First-principles data

Q: What does DFT-r2SCAN give for orthorhombic CsH2SI (Pmma) (remark: without LO-TO splitting)?
A: The highest zone-center phonon frequency is 2498 cm⁻¹.

Q: What does DFT (LDA) give for Sr3S2Se (P-3m1)?
A: The bulk modulus is 56 GPa.